Computed values

- orthorhombic Rb₂NbNiS₄ (Fddd, #70): r2SCAN+rVV10 effective electron mass in the b direction 34 m0, effective mass of electrons along the crystallographic a axis 38 m0
- Nb2Fe3Ge (P63/mmc): DFT-r2SCAN imaginary part of the interband dielectric function at 3 eV 17, imaginary part of the interband dielectric function at 5 eV 10